First-principles data

## Cu3K2RbP2 (R-3m)
HSEsol results
net spin moment: 0.00 Bohr magnetons per atom